HI adsorbed on the (0001) surface of ruthenium precovered with 2.9 tmm per nm², 1.02 nm² cell, tmm: trimethylenemethane
functional: optB88-vdW//rev-vdW-DF2
remark: the same calculation in rev-vdW-DF2 missed its lab check on clean surfaces; an adsorbed state may be short-lived; it binds differently on the clean surface
adsorption energy penalty vs. the clean surface (positive = weaker binding): 0.51 eV